{"formula": "Ti2NbV3N6", "sg": "R3, #146", "xc": "PET-OMat-S (machine-learned potential)", "energy of formation [eV per atom]": -1.2}
{"formula": "cubic dizirconium carbide", "xc": "PET-MAD-S 1.6 (machine-learned potential)", "energy of formation [eV per atom]": -0.7}